Computed values

Nb3Ru4In (R-3m, No. 166) by HSE03 → computed band gap 0.00 eV
Hf4ZrTiN4O6 (Cm, No. 8), at 4 GPa by M06-2X → computed smallest direct gap 6.744 eV, median energy of the optical transitions 12.01 eV